| crystal | symmetry | system | functional | vacuum work function [eV] |
|---|---|---|---|---|
| RuPt (110) | P4/nmm | 3.8 Å thick layer | HSEsol | 5.5 |